* the reaction Mo(PF3)6(g) + 18 HCHO(g) → Mo(s) + 18 CO(g) + 6 PH3(g) + 18 HF(g): optB88-vdW//rev-vdW-DF2 (remark: this method missed its lab check, putting depositions too far uphill) ΔE<sub>rxn</sub> (electronic) 19.03 eV, free energy of reaction, ΔG<sub>r</sub>, at 200 °C and a partial pressure of 1 bar for each gas 0.86 eV, free energy of reaction, ΔG<sub>r</sub>, at 300 °C and a partial pressure of 1 bar for each gas -2.51 eV, free energy of reaction, ΔG<sub>r</sub>, at 400 °C and a partial pressure of 1 bar for each gas -5.88 eV
* reaction Ir(C2H4)2Cp(g) + 125/12 O2(g) → Ir(s) + 9 CO2(g) + 11/3 H2(g) + 17/6 H2O(g): rev-vdW-DF2 (remark: this method missed its lab check, putting depositions too far uphill) ΔE<sub>rxn</sub> (electronic) -43.47 eV, free energy of reaction, ΔG<sub>r</sub>, at 200 °C and a partial pressure of 1 bar for each gas -45.93 eV, free energy of reaction, ΔG<sub>r</sub>, at 300 °C and a partial pressure of 1 bar for each gas -46.38 eV, free energy of reaction, ΔG<sub>r</sub>, at 400 °C and a partial pressure of 1 bar for each gas -46.84 eV
* reaction 5 CoSi(s) + Co(tmeda)Cl2(g) → 3 Co2Si(s) + 1/2 Si3N4(s) + 2 C(s) + 1/2 SiCl4(g) + 4 CH4(g), tmeda: tetramethylethylenediamine: optB88-vdW//rev-vdW-DF2 (remark: this method missed its lab check, putting depositions too far uphill) ΔE<sub>rxn</sub> (electronic) -5.68 eV, free energy of reaction, ΔG<sub>r</sub>, at 200 °C and a partial pressure of 1 bar for each gas -8.23 eV, free energy of reaction, ΔG<sub>r</sub>, at 300 °C and a partial pressure of 1 bar for each gas -8.67 eV, free energy of reaction, ΔG<sub>r</sub>, at 400 °C and a partial pressure of 1 bar for each gas -9.10 eV
* the reaction Sc(MeCp)3(g) + 3 Al(C2H5)3(g) → Al3Sc(s) + 3 cyclo[C(CH2)CHCHCHCH](g) + 9 C2H4(g) + 6 H2(g): optB88-vdW//rev-vdW-DF2 (remark: this method missed its lab check, putting depositions too far uphill) ΔE<sub>rxn</sub> (electronic) 13.62 eV, free energy of reaction, ΔG<sub>r</sub>, at 200 °C and a partial pressure of 1 bar for each gas 3.10 eV, free energy of reaction, ΔG<sub>r</sub>, at 300 °C and a partial pressure of 1 bar for each gas 1.27 eV, free energy of reaction, ΔG<sub>r</sub>, at 400 °C and a partial pressure of 1 bar for each gas -0.54 eV
* reaction WCl6(g) + 2 SiCl4(g) + 7 H2(g) → WSi2(s) + 14 HCl(g): optB88-vdW//rev-vdW-DF2 (remark: this method missed its lab check, putting depositions too far uphill) ΔE<sub>rxn</sub> (electronic) 7.27 eV, free energy of reaction, ΔG<sub>r</sub>, at 200 °C and a partial pressure of 1 bar for each gas 4.15 eV, free energy of reaction, ΔG<sub>r</sub>, at 300 °C and a partial pressure of 1 bar for each gas 3.50 eV, free energy of reaction, ΔG<sub>r</sub>, at 400 °C and a partial pressure of 1 bar for each gas 2.86 eV
* the reaction Ru(dmbd)(CO)3(g) + 5/4 CH3CH2OH(g) → Ru(s) + 5/4 dmbd(g) + 5/4 CH3CHO(g) + 3/2 CO2(g), dmbd: 2,3-dimethylbutadiene: RPBE//rev-vdW-DF2 (remark: this method missed its lab check, putting depositions too far uphill) ΔE<sub>rxn</sub> (electronic) -0.06 eV, free energy of reaction, ΔG<sub>r</sub>, at 200 °C and a partial pressure of 1 bar for each gas -1.29 eV, free energy of reaction, ΔG<sub>r</sub>, at 300 °C and a partial pressure of 1 bar for each gas -1.52 eV, free energy of reaction, ΔG<sub>r</sub>, at 400 °C and a partial pressure of 1 bar for each gas -1.74 eV
* reaction Rh(EtCp)(CO)2(g) + 41/2 H2O2(g) → Rh(s) + 9 CO2(g) + 25 H2O(g): optB88-vdW//rev-vdW-DF2 (remark: this method missed its lab check, putting depositions too far uphill) ΔE<sub>rxn</sub> (electronic) -63.80 eV, free energy of reaction, ΔG<sub>r</sub>, at 200 °C and a partial pressure of 1 bar for each gas -72.05 eV, free energy of reaction, ΔG<sub>r</sub>, at 300 °C and a partial pressure of 1 bar for each gas -73.68 eV, free energy of reaction, ΔG<sub>r</sub>, at 400 °C and a partial pressure of 1 bar for each gas -75.26 eV
* reaction 3 MoCl5(g) + 6 SiH3CH3(g) → Mo3Si(s) + 5 SiCl3CH3(g) + 17/2 H2(g) + CH4(g): RPBE//rev-vdW-DF2 (remark: this method missed its lab check, putting depositions too far uphill) ΔE<sub>rxn</sub> (electronic) -11.53 eV, free energy of reaction, ΔG<sub>r</sub>, at 200 °C and a partial pressure of 1 bar for each gas -13.93 eV, free energy of reaction, ΔG<sub>r</sub>, at 300 °C and a partial pressure of 1 bar for each gas -14.38 eV, free energy of reaction, ΔG<sub>r</sub>, at 400 °C and a partial pressure of 1 bar for each gas -14.85 eV